## BaLi2HfSe4 (I-42m)
DFT-PBEsol results
conduction-band effective mass: 0.76 mₑ

## cubic NbHfSrLiO6 (F-43m, no. 216)
DFT (r2SCAN) results
conduction-band effective mass: 0.52 mₑ

## tetragonal ordered SrZr0.75Ti0.25O3 (P4/mmm, no. 123), P = 2 GPa
DFT (r2SCAN) results
conduction-band effective mass: 0.76 mₑ

## tetragonal MnMgBaO4 (I4mm, no. 107)
DFT (r2SCAN) results
remark: doubtful
conduction-band effective mass: 0.45 mₑ

## monoclinic CrPbF4 (C2/m, no. 12)
DFT-PBEsol results
conduction-band effective mass: 0.58 mₑ

## monoclinic trilithium vanadate (P2/c, no. 13)
DFT-PBEsol results
conduction-band effective mass: 3.26 mₑ

## Ga4Al2P3As3 (Pm), +1.2% uniaxial strain along [100]
DFT (LDA) results
remark: doubtful
conduction-band effective mass: 0.18 mₑ

## triclinic In2GeS5 (P1, no. 1)
SCAN results
conduction-band effective mass: 0.31 mₑ

## monoclinic Bi2SrO4 (C2/m, no. 12)
rev-vdW-DF2 results
conduction-band effective mass: 0.45 mₑ

## cubic CoBaLiH6 (F-43m, no. 216)
WC results
conduction-band effective mass: 0.88 mₑ

## triclinic C4H4N2O3 (P-1, no. 2), P = 3 GPa
r2SCAN+D3(BJ) results
conduction-band effective mass: 1.82 mₑ

## orthorhombic lutetium(III) fluoride (Pmmn, no. 59)
mTASK results
conduction-band effective mass: 2.93 mₑ

## monoclinic Al4Ga2P5As (Cm, no. 8), +3% (001) biaxial strain
DFT-PBEsol results
conduction-band effective mass: 0.38 mₑ

## germanium-III, -0.5% (001) biaxial strain
DFT-PBEsol results
conduction-band effective mass: 0.08 mₑ
measured: unstrained Ge (Fd-3m): electron mass = 0.082 m_e (light electrons (smaller of two masses))

## tetragonal elemental nitrogen (P42/mnm, no. 136), P = 4 GPa
DFT (LDA) results
conduction-band effective mass: 0.91 mₑ

## triclinic C2H6N10S2 (P-1, no. 2)
DFT (r2SCAN) results
conduction-band effective mass: 2.69 mₑ

## triclinic C16H11IO (P1, no. 1)
GLLB-SC results
remark: doubtful
conduction-band effective mass: 4.88 mₑ

## cubic caesium lead bromide (Pm-3m, no. 221), -1.5% uniaxial strain parallel to [001]
DFT (r2SCAN) results
conduction-band effective mass: 0.22 mₑ

## tetragonal MnK2Cl4Br2 (I4/mmm, no. 139)
N12 results
conduction-band effective mass: 0.84 mₑ

## SrSnS3 (Cmcm)
DFT-PBEsol results
remark: doubtful: the gap is so narrow that the bands may be inverted
conduction-band effective mass: 0.11 mₑ

## zinc-blende BeS (F-43m), +1.5% biaxial strain in the (111) plane
optPBE-vdW results
conduction-band effective mass: 0.39 mₑ

## monoclinic BiLi5O5 (C2/m, no. 12)
DFT-PBEsol results
conduction-band effective mass: 0.53 mₑ

## rhombohedral InCaI3 (R3m, no. 160)
DFT-PBEsol results
conduction-band effective mass: 0.66 mₑ

## tetragonal Zr2PbBa2O7 (I4/mmm, no. 139), P = 10 GPa
DFT (r2SCAN) results
conduction-band effective mass: 0.56 mₑ